Computed values

With r2SCAN-L, we obtain for Mn in R-3m, rhombohedral a D(E) averaged from about 0.2 eV below to about 0.2 eV above E_F of 1.425 states/eV per atom and an average Fermi velocity of 2.778 10⁵ m/s.
Calculations on InNb3 in Pm-3n, cubic with HISS (remark: doubtful: differences from other cells or methods may come from unequal k-meshes, smearings or other settings) yield a D(E) averaged from about 0.2 eV below to about 0.2 eV above E_F of 1.191 states/eV per atom.
Measurements on unstrained GaFe3 (Fm-3m) find an ordered moment of 1.5 μB (for Fe, 298 K, site A). Calculations on GaFe3 in Immm, orthorhombic (uniaxial strain ∥ [010]: -1%) with TM yield a D(E) averaged from about 0.2 eV below to about 0.2 eV above E_F of 0.567 states/eV per atom, an average Fermi velocity of 3.804 10⁵ m/s, a spin polarisation in the vicinity of the Fermi level of -22.49 % and a largest single-site spin moment (m_max) of 2.420 μ_B.
Calculations on BaAg2Si2 in I4/mmm (+1% biaxial strain in the (110) plane) with r2SCAN+SOC yield a D(E) averaged from about 0.2 eV below to about 0.2 eV above E_F of 0.350 states/eV per atom, an E(ε) − E(0) of 1.789 meV/atom and a mean biaxial stress (tension positive) of 1.282 GPa.
With DFT-LDA, we obtain for NbBrCl in P3m1, trigonal a D(E) averaged from about 0.2 eV below to about 0.2 eV above E_F of 0.456 states/eV per atom, an average Fermi velocity of 5.158 10⁵ m/s, a G_H of 16.36 GPa, an E_VRH of 44.20 GPa, a second-order elastic constant C11 of 141.9 GPa and a second-order elastic constant C12 of 64.54 GPa.
With HSE, we obtain for VW2Si2 in P4/mbm, tetragonal a D(E) averaged from about 0.2 eV below to about 0.2 eV above E_F of 0.427 states/eV per atom.
With GGA-PBEsol, we obtain for Pd2CuAl in I4/mmm a D(E) averaged from about 0.2 eV below to about 0.2 eV above E_F of 0.236 states/eV per atom, an average Fermi velocity of 9.973 10⁵ m/s, a G_H of 64.95 GPa, an E_VRH of 174.2 GPa, a second-order elastic constant C11 of 253.6 GPa and a second-order elastic constant C12 of 135.1 GPa.
With GGA-PBEsol, we obtain for Al4Ru5Ta in P4/mmm, tetragonal a D(E) averaged from about 0.2 eV below to about 0.2 eV above E_F of 0.585 states/eV per atom.